Simulation summary

1. fluorite-type SrCl2 (Fm-3m), Br substituting for Cl, 1 in 16: DFT (PBEsol) (remark: doubtful: it includes the strain energy of another functional's geometry) substitution energy E$_{sub}$ 0.50 eV
2. tetragonal tungsten trioxide (P4/nmm), Mo on the W site, -1% biaxial strain in the (001) plane, 1/8 doping: DFT (PBEsol) substitution energy E$_{sub}$ 0.81 eV
3. SrGa2 (P6/mmm), Ca substituting for Sr, 1 in 8: r2SCAN meta-GGA substitution energy E$_{sub}$ 0.14 eV
4. trigonal Co$_2$Cu (P-3m1), Zn on the Co site, substitution level 1/18: DFT-LDA (remark: doubtful: it includes the strain energy of another functional's geometry) substitution energy E$_{sub}$ -0.14 eV
5. tetragonal Ir$_3$V (I4/mmm), Ag on the Ir site (site 2 of 2), substitution level 1/24: r2SCAN meta-GGA substitution energy E$_{sub}$ 1.58 eV
6. cubic HfW$_4$Zr (F-43m), Mo on the Hf site, substitution level 1/4: DFT (PBE) substitution energy E$_{sub}$ 1.65 eV
7. anhydrite (calcium sulfate), Y on the Ca site, substitution level 1/8: DFT (PBEsol) substitution energy E$_{sub}$ 2.50 eV
8. rhombohedral LaMg$_2$O$_6$Ta (R-3), Ba on the La site, substitution level 1/4: DFT-LDA (remark: doubtful: it includes the strain energy of another functional's geometry) substitution energy E$_{sub}$ 4.41 eV
9. tetragonal LiSbTe$_2$ (P-42$_1$m), Se on the Te site, substitution level 1/16: SCAN (remark: doubtful: it includes the strain energy of another functional's geometry) substitution energy E$_{sub}$ -0.34 eV
10. In6Ga2PAs7 (Pm), Si substituting for Ga (next to 3 As and 1 P), 1 in 4: DFT-LDA (remark: doubtful: it includes the strain energy of another functional's geometry) substitution energy E$_{sub}$ 1.03 eV
11. monoclinic In$_3$N$_7$Sc$_4$ (C2/m), S on the N site (site 3 of 4), substitution level 1/14: DFT (PBE) substitution energy E$_{sub}$ 0.97 eV
12. tetragonal HfO$_8$Si$_2$Zr (I-4m2), Bi on the Si site (site 1 of 2), substitution level 1/6: DFT (PBEsol) (remark: doubtful) substitution energy E$_{sub}$ 8.91 eV
13. α-gallium nitride, S on the N site, substitution level 1/18: SevenNet-l3i5 (machine-learned potential) substitution energy E$_{sub}$ 1.18 eV
14. trigonal AgI$_4$In (P-3m1), Te on the I site (site 3 of 4), substitution level 1/24: DFT-LDA (remark: doubtful: it includes the strain energy of another functional's geometry) substitution energy E$_{sub}$ 0.70 eV
15. orthorhombic BaF$_4$Fe (Cmc2$_1$), Cu on the Fe site, substitution level 1/4: DFT (PBE) substitution energy E$_{sub}$ 0.17 eV
16. rhombohedral GaIn$_3$O$_6$ (R3), Zr on the In site (site 3 of 3), substitution level 1/12: MACE-MPA-0 (machine-learned potential) substitution energy E$_{sub}$ -4.50 eV
17. AlB2-type yttrium diboride, S on the B site, substitution level 1/16: DFT (PBE) (remark: doubtful: it includes the strain energy of another functional's geometry) substitution energy E$_{sub}$ -0.69 eV
18. tetragonal BaCu$_2$Se$_2$ (I4/mmm), Br on the Se site, substitution level 1/10: DFT (PBE) substitution energy E$_{sub}$ 0.57 eV
19. hexagonal MoS$_4$Sn (P-6m2), Cu on the Sn site, substitution level 1/4: PBE+D3(BJ) substitution energy E$_{sub}$ 0.99 eV
20. γ-lithium aluminate, Ga on the Al site, substitution level 1/8: WC (remark: doubtful: it includes the strain energy of another functional's geometry) substitution energy E$_{sub}$ 2.86 eV
21. cotunnite-type calcium hydride, La on the Ca site, substitution level 1/8: DFT (PBEsol) substitution energy E$_{sub}$ 0.74 eV
22. monoclinic GePt$_4$Si (C2/m), Ga on the Si site, substitution level 1/4: SCAN (remark: doubtful: it includes the strain energy of another functional's geometry) substitution energy E$_{sub}$ 0.77 eV
23. bcc indium, As on a lattice site, substitution level 1/32: DFT (PBE) (remark: doubtful: the k-mesh, or the interpolation on it, may be too coarse) substitution energy E$_{sub}$ -0.04 eV
24. monoclinic Al$_6$As$_5$P (Pm), Mg on the Al site (site 5 of 6), substitution level 1/12: DFT (PBEsol) substitution energy E$_{sub}$ 0.90 eV